First-principles data

When AgCo7 (space group P1) is calculated with GGA-PBEsol, the lattice constant a is 2.522 Å, the lattice constant b is 4.364 Å and the c-axis lattice parameter is 8.513 Å. When neutral barium on the indium site in BaInO3 (space group Pm-3m) (35-atom cell) is calculated with r2SCAN meta-GGA, the average displacement of first-nearest-neighbor atoms away from the defect site is 0.018 Å and the maximum change in position of a host atom is 0.094 Å. When the (001) surface of Ca5Pt2 (space group C2/c) (11.2 Å film) is calculated with r2SCAN meta-GGA, the mean nearest-neighbor separation is 2.862 Å, the vertical distance between the film's topmost and bottommost nuclei is 10.10 Å and the smallest interatomic separation is 2.721 Å. When substitutional copper on the nickel site (site 2 of 3) in Hf2MgNi9 (space group C2/m) (1 in 27) is calculated with GGA-PBEsol (remark: doubtful), the net magnetic moment of the simulation cell (spin only) is 0.000 Bohr magnetons.